First-principles data

When hafnium nitride (HfN) (P6₃/mmc) is calculated with r2SCAN, the Vzz at the Hf nucleus is 1.96 ×10²¹ V/m², the asymmetry parameter of the electric field gradient at Hf is 0.00, the absolute value of the nuclear quadrupole coupling constant of hafnium is 160 MHz, the highest zero-field quadrupole resonance frequency of the Hf nuclei is 34.3 MHz, the Vzz at the N nucleus is -1.74 ×10²¹ V/m² and the asymmetry parameter of the electric field gradient at N is 0.00.